Computed values

compound	symmetry	system	method	remark	mean in-plane stress σ_∥ (positive = tensile) [GPa]
MnO	R3̄m	(0001) plane strained biaxially by -2.4%	PBEsol	doubtful	-6.655
CuAlSSe	I212121	+3% biaxial strain in the (010) plane, other dimensions held	r2SCAN	-	4.587
GaHf₂O₆Rb	P4/mmm	ε_biax = +4.5% in the (110) plane, all other strains zero	PBEsol	-	13.17
PdSn₄	Ccce	(001) plane strained biaxially by +3%	PBEsol	-	2.231
CsCrTe2	R3m	-1% biaxial strain in the (0001) plane	PBEsol	-	-0.737
CoPt₇	Fm3̄m	(001) plane strained biaxially by +1%	PBEsol	-	3.026
AlFeSn	I4mm	(001) plane strained biaxially by +0.75%	LAK	doubtful	0.236
PtCo3	Pm-3m	-1.6% biaxial strain in the (110) plane	PBEsol	-	-8.102
Y2ZrIr3	P4/mmm	-2% biaxial strain in the (001) plane	PBEsol	-	-5.322
BaCu2O2	I41/amd	+3% biaxial strain in the (001) plane	PBEsol	doubtful	2.545
Ga₃In₅Te₈	Pm	(001) plane strained biaxially by +1.5%	PBEsol	-	1.314
Al₂CdO₆Sn	P3̄m1	(0001) plane strained biaxially by +2%	r²SCAN+D3(BJ)	doubtful	1.125
YbCo2Ga2	I4/mmm	-2% biaxial strain in the (001) plane	r2SCAN	doubtful	-2.229
BaCa₅O₆	C2/m	ε_biax = +3% in the (001) plane, all other strains zero	r2SCAN	-	6.665
Cu₂O₂Sr	I4₁/amd	(110) plane strained biaxially by +1.5%	r2SCAN	doubtful: two programs disagree under PBEsol	2.071
MnFeRhGe	F-43m	-0.8% biaxial strain in the (111) plane	r2SCAN	-	-3.205